Computed values

[rev-vdW-DF2] Rh(cyclo[CCHCHCHCH])(C2H4)2 adsorbed on Rh(100) (remark: an adsorbate's ring lies on the surface, and has nearly left its metal): net Bader charge of the adsorbate = -0.29 e, ΔΦ (after minus before adsorption) at one adsorbate per 1.82 nm² = -0.76 eV, highest harmonic vibrational frequency of the adsorbate = 3110 cm^-1
[r2SCAN with HSE06 band edges] zinc-blende cadmium(II) sulfide in #216, interstitial Ar atom, each chemical potential set to the energy per atom of the pure element (remark: a lower state may be missing; not checked against measurements): defect formation energy E^f for a mid-gap Fermi level = 2.87 eV, thermodynamically stable charge state at E_F = E_VBM + E_g/2 = 0.00 e
[DFT-PBEsol] zb-AlN:Li,P with Li on 12.5% and P on 12.5% of cation sites, zero stress, one Al₃₆Li₆P₆N₄₈ special quasirandom structure (SQS) (remark: not checked against measurements): a-axis length = 4.349 Å
[ωB97M-V//ωB97X-D3(BJ)] gas-phase ion-pair formation e⁻ + GaH2(hmds) → GaH2⁺ + hmds⁻ + e⁻, hmds: bis(trimethylsilyl)amido (remark: not checked against measurements): thermochemical threshold at 0 K = 8.46 eV
[DD-r2SCAN] hafnon (hafnium orthosilicate), antisite Si on the Hf sublattice complexed with antisite Si on the Hf sublattice, most stable configuration of each charge state (remark: not checked against measurements): charge-state transition level (+1/0) referenced to the VBM = 1.68 eV, pressure derivative of the (+1/0) level position above the valence-band maximum = -128 meV/GPa, pressure coefficient of E_C − ε(+1/0) = 153 meV/GPa
[HISS] In replacing As near the interface of HfO₂ on In-terminated InAs(001), 5.0 Å into the InAs from interface 2, the lower cation-terminated (001) face of InAs against HfO2, at a site bonded to 4 In, Fermi level at the VBM of InAs, against tetragonal In and grey As (remark: one site in one model; includes a wider rearrangement of the stack; its depth differs with its charge; a hybrid's energy for a metal is a doubtful reference; not checked against measurements): defect formation energy E_f for q = +4 = 2.30 eV
[harmonic transition-state theory on RPBE//rev-vdW-DF2] WBr₅(a) → WBr₄(a) + Br(a) on Si-terminated t-WSi₂(112) predosed to a coverage of 6.4 Cl atoms/nm², in-plane cell area 1.24 nm² (remark: the layer has a lower arrangement that the search missed; the surface itself rearranges; the layer rearranges into a higher form than its reference, and a lower one may exist; may include a further rebuilding of the surface; any barrier to entering the layer is left out; may be too fast, as any rise to the separated fragments isn't counted): log10 of the reactive sticking probability at 300 °C, assuming no blocking by the layer = -14.6
[r2SCAN+rVV10] non-crystalline As₂Se₃, reaction As-Se + H2 → As-H + H-Se of one molecule with one As-Se bond, one site chosen for a low-lying TS, d(As–Se) = 2.44 Å, ∠As–Se–As = 84°, 3 Se on the attacked As, 2 As on the leaving Se (remark: this method missed its lab check on reaction energies; a learned potential made the glass): reaction energy relative to the gas-phase molecule and the pristine glass (negative = exothermic) = 0.28 eV
[DFT-r2SCAN] 2H-aluminum nitride, Y on the Al site complexed with the N self-interstitial, q = -1 (remark: such values missed their lab check): initial-state chemical shift of the nitrogen 1s binding energy for one atom 1.1 Å from the centre of the defect, referenced to the perfect lattice = -0.87 eV, initial-state chemical shift of the nitrogen 1s binding energy for one atom 1.5 Å from the centre of the defect, referenced to the perfect lattice = -0.87 eV, initial-state ΔE_B(N 1s), defective minus perfect crystal, for a single atom 2.5 Å from the defect centre (lower signed value of 2 site types there) = -1.21 eV, N 1s BE shift vs. defect-free bulk in the initial-state approximation (single atom 2.5 Å from the defect centre, higher-valued of 2 environments at this distance) = -1.08 eV, initial-state chemical shift of the nitrogen 1s binding energy for one atom 3.0 Å from the centre of the defect, referenced to the perfect lattice = -1.22 eV, initial-state ΔE_B(N 1s), defective minus perfect crystal, for a single atom 3.1 Å from the defect centre (lower signed value of 2 site types there) = -0.88 eV
[HSE06 on r2SCAN geometries] non-crystalline In–Ga–Zn oxide with [In]:[Ga]:[Zn] = 3:2:1, O atom (bonded to 3 In and 1 Ga; 2.83 Å from the defect) at interstitial H (charge -1; as a hydroxyl; nearest metals In at 2.6 Å, Zn at 2.6 Å, In at 2.7 Å, Ga at 2.8 Å and Ga at 3.0 Å) (remark: such values missed their lab check; a learned potential made the glass; it may ionize in a larger cell; metals trap two of the electrons, and in HSE06 such forms are almost never as stable as charge +1; the sign means little, as η is near 1): nuclear quadrupole coupling constant C_Q of ¹⁷O = -3.71 MHz
[r2SCAN+rVV10] antipolar Pbca phase of ZrO₂ with La and Ta substituted on 6.25% and 6.25% of the cation sites, respectively, 0% biaxial strain relative to the polar phase's (001) plane, lowest-energy orientation for this phase, one Zr₂₈La₂Ta₂O₆₄ SQS cell: mean La charge state from Bader partitioning, positive for electron loss = 2.15 e, mean Zr charge state from Bader partitioning, positive for electron loss = 2.69 e, mean Ta charge state from Bader partitioning, positive for electron loss = 3.04 e, mean O charge state from Bader partitioning, positive for electron loss = -1.34 e
[HSE06-D3(BJ)//r2SCAN+rVV10] clean GaN(101̄0) slab, etch step *GaCl + Cl2(g) → *GaCl-Cl + Cl (on 1 N), where Cl is shared with Ga (Cl2 splitting its Cl-Cl bond; once the site has reacted with 1 Cl2), surface area of 0.99 nm² per cell (remark: not checked against measurements; other bonds change too; the product is barely a minimum; the product isn't quite the equation's): product energy with respect to the separated reactants = -2.39 eV
[dielectric-dependent r2SCAN hybrid on r2SCAN geometries] GaAs (gallium(III) arsenide) in #216, F_i at the As-terminated core of the 30° Shockley partial, Burgers vector 1/6⟨112⟩, line along ⟨110⟩, glide plane (111), core structure: glide set, with its core atoms paired along the line, one defect per 16.0 Å of line (remark: the same calculation in r2SCAN missed its lab check in Si; includes the potential of a charged line, which depends on the cell): defect–dislocation binding energy for q = -1, positive for attraction = 1.16 eV
[r2SCAN ΔSCF on HSE06+D3(BJ) geometries] a-HfO₂ on monolayer MoS₂, O atom (bonded to 3 Hf at 1.97 to 2.23 Å; 3.8 Å from the defect's centre; 4.2 Å into the amorphous HfO2 from the interface) at an O vacancy with added F (charge +1; 1.0 Å into the amorphous HfO2 from the interface) in a stack (remark: atoms' shifts narrowly missed their lab check; one small model of the interface): O 1s chemical shift relative to the same atom in the absence of the defect = 0.44 eV
[LAK on r2SCAN geometries] amorphous InGaZnO4 of low density (5.24 g/cm³), Zn atom (neighbours O at 1.87, 1.88 and 1.90 Å; nearest metal Ga at 2.83 Å; 2.78 Å from the defect) at an O vacancy holding one H (charge 0; as H on metal; the missing O was bonded to 2 Ga and 1 Zn; nearest metals Ga at 2.1 Å, Ga at 2.5 Å, Zn at 2.7 Å, Ga at 3.4 Å and In at 3.4 Å) (remark: a learned potential made the glass; this form is never the stable one in HSE06): site-projected s spin magnetisation (PAW sphere) = -0.002 electrons, spin-up minus spin-down p occupancy of the atom's PAW sphere = -0.002 electrons, on-site d spin population (PAW sphere) = 0.002 electrons
[r2SCAN ΔSCF on r2SCAN+rVV10 geometries] bare Cu(100), O atom (in C5MoO5; bonded to C; one of 5 alike) of reacted Mo(CO)6 (split into C5MoO5 (on Cu) and CO (on Cu)), coverage 0.99 per nm² (remark: its lab check passed, but had no case like this; other products may be lower): O 1s core-level binding energy (CLBE, Fermi-level reference, aligned to one measured peak) = 532.14 eV
[HSE06-D3(BJ)//r2SCAN+rVV10] bare wurtzite ZnO(10-10), reaction H2 → H* + H* (dissociative adsorption), 1.34 nm² cell (remark: not checked against measurements; a product with both H on O may be much lower): energy change on forming the product from the separated reactants = -0.44 eV
[optB88-vdW//rev-vdW-DF2] adsorbed SiF₄ on Si–Ti-terminated C54-TiSi₂(131) (lattice constants ordered a < b < c) (remark: the same calculation in rev-vdW-DF2 missed its lab check on binding energies): harmonic Gibbs free energy of adsorption at 10 Pa and 200 °C = 0.52 eV, harmonic Gibbs free energy of adsorption at 10 Pa and 300 °C = 0.74 eV, harmonic Gibbs free energy of adsorption at 10 Pa and 400 °C = 0.96 eV
[PBEsol on HSE06 geometries] C (carbon) in #227, substitutional B complexed with substitutional O, charge 0, spin 1/2, about Cs symmetry, nucleus: B with 3 C at 1.56 to 1.58 Å and 1 O at 1.58 Å, part of the defect, 2.81 Å from the atom with the most spin: ¹¹B Fermi contact term A_iso = 0.19 MHz, dipolar hyperfine coupling T of ¹¹B (A∥ = a_iso + 2T) = 1.18 MHz, nuclear quadrupole coupling constant of ¹¹B = 3.42 MHz, net spin within the atom's Voronoi cell = 0.004 electrons
[r2SCAN with HSE06 band edges] rhombohedral lanthanum aluminum oxide, Ta on the La site, each chemical potential set to the energy per atom of the pure element (remark: not checked against measurements): defect formation energy E^f for a mid-gap Fermi level = 4.51 eV, thermodynamically stable charge state at E_F = E_VBM + E_g/2 = 2 e
[r2SCAN+rVV10//rev-vdW-DF2] elementary step CCCHCHCHCO* + * → CHCHCHCC* + CO* on Ir(100) (remark: the same calculation in rev-vdW-DF2 missed its lab check): reaction barrier measured from the adsorbed reactant = 0.42 eV
[rev-vdW-DF2] subsurface O interstitial at the Al-terminated RuAl(100) surface, 7 O adatoms per cell (9.8 nm⁻²), the most weakly bound one moved to its preferred site between 2.15 and 4.3 Å deep while the rest remain adsorbed (remark: this method missed its lab check on pure metals; the layer reconstructs the surface, and other reconstructions may be lower): energy referenced to oxygen adsorbed on the surface = 2.62 eV
[collision-limit rate theory on ωB97M-V//ωB97X-D3(BJ)] gas-phase abstraction ScCp2Cl + GeH3 → ScCp2 + GeH3Cl (remark: not checked against measurements; no saddle was found, and the real rate may be far lower): log10 of an upper limit on the reaction probability per collision at 100 °C in the high-pressure limit = -10.0, log10 of an upper limit on the reaction probability per collision at 200 °C in the high-pressure limit = -7.9, log10 of an upper limit on the reaction probability per collision at 300 °C in the high-pressure limit = -6.6, log10 of an upper limit on the reaction probability per collision at 400 °C in the high-pressure limit = -5.7
[DFT-r2SCAN] substitutional Al on a Mo site at the tetragonal MoSi₂(110)/β-Si₃N₄(0001) coincidence interface, 1 solute per 0.53 nm², 3:1 surface unit cell match, twist angle 29.9°, Si₃N₄ strain 3.1% and 2.8% (remark: not checked against measurements; an idealized interface, with no sites tried inside the Si3N4; the fracture surfaces are metastable; may not be fully relaxed): free-surface segregation energy from a substitutional site in bulk MoSi₂ (negative if bound), solute on the MoSi₂ fracture surface = -3.09 eV